First-principles data

TiNb₄CN₄ (P3m1, trigonal)
functional: PBEsol
volume: 10.6 Å³ per atom

In₂Ga₂N₃As (Pmm2, orthorhombic)
functional: r2SCAN
volume: 15.9 Å³ per atom

Ag₂HgGeS₄ (I4̄2m, tetragonal)
functional: PET-OMAD-S (machine-learned potential)
volume: 22.4 Å³ per atom

ordered Cd₀.₂₅Hg₀.₇₅Se₀.₅Te₀.₅ (Cmm2, orthorhombic)
functional: vdW-DF3-opt1
volume: 32.1 Å³ per atom